Crystal; Symmetry; Functional; Result
Y2Ni3Cu; P63/mmc; DFT-r2SCAN; "interband ε2 (0.5 eV) 68; interband ε2 (0.75 eV) 75; interband ε2 (1 eV) 41; interband ε2 (1.25 eV) 32; interband ε2 (1.5 eV) 32; interband ε2 (2 eV) 25"
Sr3Al5; P63/mmc; DFT-r2SCAN; "permittivity at 633 nm (ε1) -0.49; permittivity at 633 nm (ε2) 22"
Zr3Al3N; Fd-3m; DFT-r2SCAN; "mean Bader basin volume (Zr) 15.5 Å³; mean Bader basin volume (Al) 18.9 Å³; mean Bader basin volume (N) 12.2 Å³"
Er2HoTl3Te6; C2/m, No. 12; r2SCAN+rVV10; mean electron mass 0.54 electron masses